Simulation summary

| Formula | Case | Functional | Ruthenium-carbon distance in the activated complex (bond being broken) [angstrom] | Magnitude of the imaginary frequency at the transition state in the rigid-slab approximation [cm-1] | q_ads(TS), net Bader charge [e] | ZPE difference between transition state and initial state [eV] |
|---|---|---|---|---|---|---|
| reaction Ru(acac)(CO)2* → Ru(acac)(CO)* + CO* on Ru(0001) | acac: acetylacetonate | rev-vdW-DF2 | 2.89 | 71 | -0.74 | -0.01 |